Calculated properties

| compound | space group | case | theory | result |
|---|---|---|---|---|
| europium tin oxide Eu2Sn2O7 | Fd-3m, cubic | 119Sn Mössbauer spectroscopy | DFT-r2SCAN | tin isomer shift referenced to SnO2 or CaSnO3 0.12 mm/s; tin quadrupole splitting Δ -0.68 mm/s; electric field gradient (EFG) Vzz at tin nuclei 8.22 ×10²¹ V/m²; tin electric field gradient (EFG) asymmetry parameter 0.00 |
| MgMnSnF6 | P312 | 119Sn Mössbauer spectrum | DFT-r2SCAN | tin isomer shift referenced to SnO2 or CaSnO3 4.62 mm/s; tin quadrupole splitting Δ 0.08 mm/s; electric field gradient (EFG) Vzz at tin nuclei -0.90 ×10²¹ V/m²; tin electric field gradient (EFG) asymmetry parameter 0.00 |
| Ti2PdSn | P4/mmm | 119Sn Mössbauer spectrum | DFT-r2SCAN | tin isomer shift referenced to SnO2 or CaSnO3 1.54 mm/s; tin quadrupole splitting Δ 0.91 mm/s; electric field gradient (EFG) Vzz at tin nuclei -11.0 ×10²¹ V/m²; tin electric field gradient (EFG) asymmetry parameter 0.00 |
| fluorite-type PtSn2 | - | 119Sn Mössbauer spectroscopy | DFT-r2SCAN | tin isomer shift referenced to SnO2 or CaSnO3 2.09 mm/s; tin quadrupole splitting Δ 0.00 mm/s |
| MgIrSn | Pnma | 119Sn Mössbauer spectrum | DFT-r2SCAN | tin isomer shift referenced to SnO2 or CaSnO3 1.55 mm/s; tin quadrupole splitting Δ -1.99 mm/s; electric field gradient (EFG) Vzz at tin nuclei 22.7 ×10²¹ V/m²; tin electric field gradient (EFG) asymmetry parameter 0.60 |
| copper tin germanide Cu6SnGe | Pmm2, orthorhombic | 119Sn Mössbauer spectroscopy | DFT-r2SCAN | tin isomer shift referenced to SnO2 or CaSnO3 1.56 mm/s; tin quadrupole splitting Δ -0.21 mm/s; electric field gradient (EFG) Vzz at tin nuclei 2.53 ×10²¹ V/m²; tin electric field gradient (EFG) asymmetry parameter 0.24 |
| LaZnSn | P63/mmc | 119Sn Mössbauer spectrum | DFT-r2SCAN | tin isomer shift referenced to SnO2 or CaSnO3 1.69 mm/s; tin quadrupole splitting Δ 0.41 mm/s; electric field gradient (EFG) Vzz at tin nuclei -4.93 ×10²¹ V/m²; tin electric field gradient (EFG) asymmetry parameter 0.00 |
| scandium tin fluoride ScSnF7 | P2_1/c, monoclinic | 119Sn Mössbauer spectroscopy | DFT-r2SCAN | tin isomer shift referenced to SnO2 or CaSnO3 -0.40 mm/s; tin quadrupole splitting Δ 0.29 mm/s; electric field gradient (EFG) Vzz at tin nuclei -3.33 ×10²¹ V/m²; tin electric field gradient (EFG) asymmetry parameter 0.59 |
| Ni-In-Sn compound Ni3In2Sn | P6/mmm, hexagonal | 119Sn Mössbauer spectroscopy | DFT-r2SCAN | tin isomer shift referenced to SnO2 or CaSnO3 1.99 mm/s; tin quadrupole splitting Δ -3.37 mm/s; electric field gradient (EFG) Vzz at tin nuclei 40.7 ×10²¹ V/m²; tin electric field gradient (EFG) asymmetry parameter 0.00 |
| holmium copper tin sulfide Ho3CuSnS7 | P6_3, hexagonal | 119Sn Mössbauer spectroscopy | DFT-r2SCAN | tin isomer shift referenced to SnO2 or CaSnO3 1.38 mm/s; tin quadrupole splitting Δ 0.28 mm/s; electric field gradient (EFG) Vzz at tin nuclei -3.41 ×10²¹ V/m²; tin electric field gradient (EFG) asymmetry parameter 0.00 |
| silver scandium tin selenide AgScSnSe4 | Imma, orthorhombic | 119Sn Mössbauer spectroscopy | r2SCAN+rVV10 | tin isomer shift referenced to SnO2 or CaSnO3 1.51 mm/s; tin quadrupole splitting Δ 0.22 mm/s; electric field gradient (EFG) Vzz at tin nuclei -2.42 ×10²¹ V/m²; tin electric field gradient (EFG) asymmetry parameter 0.83 |
| sodium tin oxide Na6SnO5 | I4mm, tetragonal | 119Sn Mössbauer spectroscopy | DFT-r2SCAN | tin isomer shift referenced to SnO2 or CaSnO3 0.43 mm/s; tin quadrupole splitting Δ -0.38 mm/s; electric field gradient (EFG) Vzz at tin nuclei 4.64 ×10²¹ V/m²; tin electric field gradient (EFG) asymmetry parameter 0.00 |